Simulation summary

r2SCAN gives tetragonal TaSi2 (I4/mmm) a temperature coefficient of resistivity at 300 K of 0.40 % per K, a resistivity ρ at T = 77 K of 0.94 uOhm cm, a 300 K resistivity of a 8 nm line along the most conductive of the three axes of 26 uOhm cm, a current-weighted carrier mean free path ℓ (300 K) of 14 nm, a τ_Drude (300 K) of 15 fs and an electronic part of the thermal conductivity at 300 K derived from the electrical resistivity via the W–F law of 75 W/(m K).